Simulation summary

Formula & Symmetry & System & Method & Remark & E$_{form}$ [eV] \\
\hline
Si2C3 & Cm & neutral C vacancy (site 2 of 6), 50-atom cell, Si-rich & DFT-PBEsol & - & 3.2 \\
TiCoAl & I4mm & neutral Ti vacancy, 27-atom cell, from the pure elements & DFT-PBEsol & - & 2.4 \\
CdZn3STe3 & Pmm2 & neutral S-on-Te antisite (next to 1 Cd and 3 Zn), 32-atom cell, from the pure elements & DFT-HSE06 & doubtful: it includes the strain energy of another functional's geometry & -0.5 \\
Rb2AgCuBr4Cl2 & I4/mmm & neutral Cu-on-Ag antisite, 40-atom cell, from the pure elements & DFT-r2SCAN & - & -0.3 \\
La$_5$YSb$_6$ & C2/m, monoclinic & point defect Sb$_\text{i}^{×}$, 36-atom cell, μ$_i$ = μ$_i$(pure element) & MACE-MPA-0 (machine-learned potential) & - & 2.1 \\
NbMoSSe$_3$ & Pmm2, orthorhombic & point defect Mo$_\text{Nb}^{×}$ (next to 6 Se), 24-atom cell, μ$_i$ = μ$_i$(pure element) & rVV10 & - & 0.5 \\
ordered AlP$_{0.8}$As$_{0.2}$ & Cm, monoclinic & point defect As$_\text{P}^{×}$ (site 1 of 4), 50-atom cell, μ$_i$ = μ$_i$(pure element) & PET-OMat-S (machine-learned potential) & - & 0.3 \\
Y$_8$CoIn$_3$ & P6$_3$mc, hexagonal & point defect Y$_\text{i}^{×}$, 24-atom cell, μ$_i$ = μ$_i$(pure element) & DFT-HSE06 & doubtful: it includes the strain energy of another functional's geometry & 3.7 \\